DFT results

cubic Li$_{3}$AsSe$_{4}$ (space group P$\bar{4}$3m, No. 215) by PBEsol -> theoretical bandgap energy 0.00 eV